First-principles data

r2SCAN run on diffusion of the pair of substitutional Cu and a vacancy on Al sites along the coincidence interface of Al3Sc(111) with Ta-terminated WC-type TaN(0001), matched at 1:4 surface cells, rotated by 0°, TaN strained by -1.6% and -1.6% (remark: this method missed its lab check; an idealized interface) finished: segregation energy from the same defect in bulk Al3Sc (negative if bound) = 0.60 eV